α-cristobalite SiO2(101) slab terminated by 4.9 single Si–OH groups per nm² of surface, etch step (*O)2SiF2 + H2S(g) → (*O)SiF2(SH) + *OH (H2S breaking the Si-O back bond; once the site has reacted with 1 HF), computational cell spanning 1.63 nm² in the surface plane by HSE06-D3(BJ)//r²SCAN+rVV10 (remark: not checked against measurements) => initial-state adsorption energy Ead (negative for binding) -0.51 eV, product energy relative to the separated reactants 0.40 eV, relative energy of the product at the best site found (separated reactants as zero) 0.23 eV
H-covered Si(111) with one adatom bound to each topmost Si, etch step (*Si)SiF3 + HCl(g) → *SiH + SiClF3(g) (HCl breaking the last Si-Si back bond), computational cell spanning 1.15 nm² in the surface plane by HSE06-D3(BJ)//r²SCAN+rVV10 (remark: not checked against measurements) => initial-state adsorption energy Ead (negative for binding) -0.21 eV, energy of reaction for infinitely separated reactants and products -0.49 eV, reaction energy ΔEr (free reactants to adsorbed products, desorption excluded) -0.74 eV, desorption energy of the gas-phase product 0.25 eV
otherwise H-covered Si(001)-2×1, with one P atom just under the site, reaction SiH2Cl2(g) → SiH2Cl* + Cl* (dissociative adsorption) at the two atoms of one dimer (bare Si and bare Si), 2.36 nm² cell by r²SCAN+rVV10 (remark: not checked against measurements) => pre-reaction adsorption energy, negative when bound -0.32 eV, reaction energy from separated reactants to product -1.49 eV
clean Ge(111) 2×2 surface with Ge adatoms, reaction SiH2Cl2(g) → SiH2Cl* + Cl* (dissociative adsorption; SiH2Cl goes to the Ge rest atom and Cl to the Ge adatom) at an adatom and the nearest rest atom (bare Ge and bare Ge), cell cross-section 1.66 nm² parallel to the surface by r²SCAN+rVV10 (remark: not checked against measurements) => pre-reaction adsorption energy, negative when bound -0.38 eV, reaction energy from separated reactants to product -1.02 eV
clean (2×2)-reconstructed GaN(0001) with gallium adatoms, reaction H2O(g) → OH* + H* (dissociative adsorption; OH goes to the Ga rest atom and H to the Ga adatom) at an adatom and the nearest rest atom (bare Ga and bare Ga), cell cross-section 1.05 nm² parallel to the surface by HSE06-D3(BJ)//r²SCAN+rVV10 (remark: not checked against measurements) => pre-reaction adsorption energy, negative when bound -1.32 eV, reaction energy from separated reactants to product -1.64 eV
amorphous AlOF, ligand transfer F* + SiCl2(CH3)2 → Cl* + SiFCl(CH3)2, which hands Cl to a top Al atom (originally bonded to 4 F and 2 O), simulation cell with a 1.39 nm² cross-section parallel to the surface by rev-vdW-DF2//r²SCAN+rVV10 (remark: not checked against measurements; one site of one small amorphous model; the starting site has a lower form) => binding energy of the reactant on the surface before reaction (negative if bound) -0.70 eV, reaction energy at infinite separation of both reactants and products -0.10 eV, energy of the adsorbed products relative to the separated reactants, before desorption -1.08 eV, desorption energy (E_des) of the gas-phase product 0.97 eV
otherwise H-terminated Si(110), reaction AsH3(g) → AsH2* + H* (dissociative adsorption; AsH2 goes to the Si atom and H to the Ge atom) at two bonded surface atoms (bare Si and bare Ge), cell cross-section 1.25 nm² parallel to the surface by rev-vdW-DF2//r²SCAN+rVV10 (remark: not checked against measurements) => pre-reaction adsorption energy, negative when bound -0.65 eV, reaction energy from separated reactants to product -1.82 eV
adsorbate-free m-ZrO2(-111), etch step CH3F(g) → CH3 (on 1 O) + F (on 1 Zr) (CH3F breaking its C-F bond), simulation cell with a 1.33 nm² cross-section parallel to the surface by rev-vdW-DF2//r²SCAN+rVV10 (remark: not checked against measurements) => binding energy of the reactant on the surface before reaction (negative if bound) -0.60 eV, reaction energy relative to the separated reactants -1.76 eV
β-Si3N4(0001) with 6.0 NH2 and 6.0 NH per nm², reaction N-H* + Ru(EtCp)(dmpd) → N-Ru(EtCp)* + Hdmpd (first ligand exchange; dmpd = 2,4-dimethylpentadienyl), 1.50 nm² cell by rev-vdW-DF2//r²SCAN+rVV10 (remark: not checked against measurements) => pre-reaction adsorption energy, negative when bound -0.62 eV, E_rxn (separated products vs. separated reactants) 1.27 eV, E_rxn at the most stable site found (separated products vs. separated reactants) 1.15 eV, E(adsorbed products) − E(separated reactants), before desorption 0.76 eV, E_des of the gaseous product 0.51 eV
H-covered 4H-SiC(0001), reaction CH4(g) + H* → CH3* + H2(g) (exchange with a surface group; the two bonds swap partners) at a surface Si atom, 0.98 nm² cell by ωB97M-V//r²SCAN+rVV10 (remark: not checked against measurements) => pre-reaction adsorption energy, negative when bound -0.11 eV, E_rxn (separated products vs. separated reactants) 0.13 eV, E(adsorbed products) − E(separated reactants), before desorption 0.09 eV, E_des of the gaseous product 0.04 eV
OH-terminated amorphous InGaZnO4 (6.9 OH/nm²), reaction O-H* + Si2Cl6 → O-Si(SiCl3)Cl2* + HCl (first ligand exchange; SiCl3 = trichlorosilyl), cell cross-section 1.16 nm² parallel to the surface by rev-vdW-DF2//r²SCAN+rVV10 (remark: not checked against measurements; a more strongly bound state lies off this path; one patch of a glass that a learned potential made) => pre-reaction adsorption energy, negative when bound -1.08 eV
bare TiO2 anatase (101), etch step CCl4(g) → CCl3 (near the surface, with no covalent bond to it) + Cl (on 1 Ti), where the CCl3 is held as a cation (CCl4 breaking its C-Cl bond), simulation cell with a 1.16 nm² cross-section parallel to the surface by RPBE//r²SCAN+rVV10 (remark: not checked against measurements) => binding energy of the reactant on the surface before reaction (negative if bound) 0.37 eV, reaction energy relative to the separated reactants 1.52 eV
monoclinic-phase HfO2(-111) with no adsorbates, reaction HfCp(NMe2)3 → Hf(C5H5)(NMe2)2* + NMe2* (dissociative adsorption), cell cross-section 1.31 nm² parallel to the surface by HSE06-D3(BJ)//r²SCAN+rVV10 (remark: not checked against measurements; a more strongly bound state lies off this path) => pre-reaction adsorption energy, negative when bound -3.03 eV
(0001) face of ruthenium with 0.25 monolayer of atomic oxygen in a (2×2) superstructure on threefold hcp sites, reaction H2S → SH* + H* (dissociative adsorption), cell cross-section 1.01 nm² parallel to the surface by RPBE//r²SCAN+rVV10 (remark: not checked against measurements) => pre-reaction adsorption energy, negative when bound -0.58 eV, reaction energy from separated reactants to product -0.25 eV, energy change from the separated reactants to the product, at the best site located -1.08 eV